Simulation summary

Within PBEsol, at 300 K with vibrations, As4Cu3Nd4Sb4 (P-42m, no. 111) is found to have a vibrationally corrected PBEsol equilibrium volume at 300 K of 22.63 Å3/atom.
BeCaGe (P4/nmm, no. 129) was studied in r2SCAN, for the best-conducting or the mean polarisation, where its energy of the lowest-lying plasmon mode for the most conducting or the mean polarization equals 14.55 eV.
Within r²SCAN, ClO28Re7Sr4 (P1, no. 1) is found to have an average volume per atom of 19.3 Å3/atom.
TeIBr (P21) was studied in r2SCAN+D4, where its calculated density equals 5.13 g/cm^3.
BeBrI (Pmc2_1, no. 26) was studied in rev-vdW-DF2, where its average volume per atom equals 27.7 Å3/atom.
ScCo2Zn3 (Cmmm) was studied in r²SCAN, where its average volume per atom equals 14.5 Å3/atom.
Within HSE06, AuBiO2 (R-3m, no. 166) is found to have a calculated direct gap E_g^dir of 2.93 eV and a calculated energy gap including spin-orbit interaction of 1.08 eV.
Within vdW-DF-cx, ScOI (scandium oxyiodide) (Pmmn, no. 59) is found to have a calculated VBM–CBM gap of 1.89 eV.